Computed values

SnSiGe₂ [R3m], (11-20) surface plane, 8.2 Å film, hydrogen-capped | GGA-PBEsol | surface energy referenced to the bulk and molecular H₂: 0.234 J m⁻²
Si, (111) surface plane, 15.8 Å film, hydrogen-capped | RPBE | surface energy referenced to the bulk and molecular H₂: 0.027 J m⁻²
Ge2Si [C2/m], (100) surface, 6.0 Å film, hydrogen-capped | GGA-PBE | surface energy referenced to the bulk and molecular H₂: 0.247 J m⁻²
Ge [Ia-3], (110) surface, 7.5 Å film, hydrogen-capped | PW91 (remark: doubtful: it includes the strain energy of another functional's geometry) | surface energy referenced to the bulk and molecular H₂: 0.212 J m⁻²
Sn₂GeSi [R3m], (11-20) surface plane, 8.6 Å film, hydrogen-capped | PET-MAD-S 1.6+D3(BJ) (machine-learned potential) | surface energy referenced to the bulk and molecular H₂: 0.553 J m⁻²
wurtzite SiC, (10-10) surface plane, 13.3 Å film, hydrogen-capped | GGA-PBEsol | surface energy referenced to the bulk and molecular H₂: -0.002 J m⁻²
SnSi₂Ge₃ [Pmn2₁], (100) surface plane, 6.1 Å film, hydrogen-capped | r²SCAN | surface energy referenced to the bulk and molecular H₂: 0.242 J m⁻²
SnGeSi₄ [P3m1], (11-20) surface plane, 8.1 Å film, hydrogen-capped | r²SCAN | surface energy referenced to the bulk and molecular H₂: 0.121 J m⁻²
SiGe [R-3m], (11-20) surface plane, 3.9 Å film, hydrogen-capped | LDA (remark: doubtful: it includes the strain energy of another functional's geometry) | surface energy referenced to the bulk and molecular H₂: 0.181 J m⁻²
alpha-Sn [Fd-3m], (110) surface, 14.1 Å film, hydrogen-capped | r²SCAN (remark: doubtful: it includes the strain energy of another functional's geometry) | surface energy referenced to the bulk and molecular H₂: 0.490 J m⁻²
C [Fd-3m], (111) surface, 16.5 Å film, hydrogen-capped | LAK (remark: doubtful: it includes the strain energy of another functional's geometry) | surface energy referenced to the bulk and molecular H₂: -1.185 J m⁻²
SiSn [Pmma], (001) surface plane, 12.2 Å film, hydrogen-capped | GGA-PBE | surface energy referenced to the bulk and molecular H₂: 0.836 J m⁻²
Ge3Si [P3m1], (11-20) surface, 10.0 Å film, hydrogen-capped | PET-OMAD-S (machine-learned potential) | surface energy referenced to the bulk and molecular H₂: 0.273 J m⁻²
Si₃Ge₂Sn [Imm2], (100) surface plane, 4.0 Å film, hydrogen-capped | LDA (remark: doubtful: it includes the strain energy of another functional's geometry) | surface energy referenced to the bulk and molecular H₂: 0.114 J m⁻²
SnGe₂C₃ [Imm2], (010) surface plane, 20.0 Å film, hydrogen-capped | MACE-MPA-0 (machine-learned potential) | surface energy referenced to the bulk and molecular H₂: -0.645 J m⁻²
SnGe [R-3m], (11-20) surface plane, 4.4 Å film, hydrogen-capped | r²SCAN (remark: doubtful: it includes the strain energy of another functional's geometry) | surface energy referenced to the bulk and molecular H₂: 0.282 J m⁻²
GeSi₃ [Cmcm], (001) surface plane, 3.9 Å film, hydrogen-capped | SevenNet-0 (machine-learned potential) | surface energy referenced to the bulk and molecular H₂: 0.014 J m⁻²